Calculated properties

* wurtzite gallium mononitride, pair made of gallium-site iron and an interstitial hydrogen atom, charge 0, spin 2, about Cs symmetry, nucleus: Ga with 4 N at 1.93 to 1.95 Å, 3.24 Å from the atom with the most spin, mean of 2 alike: r2SCAN on HSE06 geometries (remark: the isotropic part lacks core polarization; in a test radical the isotropic part was over 25% off the all-electron value) isotropic hf interaction constant a of ⁶⁹Ga 15.5 MHz, axial hyperfine coupling constant b of ⁶⁹Ga (with A∥ = a + 2b) 1.32 MHz